LaCu2O4 [I41/a] was studied in DFT (PBEsol), where its formation energy equals -1.68 eV/atom.

C3H3N7O3 [P-1] (+1.6% biaxial strain in the (100) plane) was studied in PET-MAD-S 1.6+D3(BJ) (machine-learned potential), where its energy relative to the unstrained cell equals 0.409 meV/atom and its mean in-plane stress, positive in tension equals 0.355 GPa.

FePt6Ni [P4/mmm] (+1.5% biaxial strain in the (001) plane) was studied in DFT (r2SCAN), where its density of states within about 0.4 eV of the Fermi level equals 1.000 states/eV per atom, its spin polarisation near the Fermi level equals -22.03 % and its largest spin moment on one atom equals 3.501 μB.

Within MS-PBEl, Ge2H12B2N2 [P21/c] (at 3 GPa) is found to have an electron effective mass of 0.59 m_e.

Within GFN1-xTB (tight binding), Mo3S3Se2Te [P3m1] (remark: doubtful: it relaxed to a cell whose proportions differ from the given one's by over 8%) is found to have a bulk modulus of 54 GPa.

Within DD-RSH-CAM, K2CdSnI6 [R3] is found to have a calculated smallest direct gap of 2.795 eV.

Within PBEsol+DMFT, WRh3 [Pm-3m] is found to have a largest lasting moment of a d shell in the paramagnet of 0.073 μB, a largest instantaneous moment of a d shell of 1.276 μB and a mass enhancement of the quasiparticles of 1.141.

Within PET-OMat-S (machine-learned potential), RbTlZn2Bi2 [P-3m1] is found to have a formation energy of -0.09 eV/atom.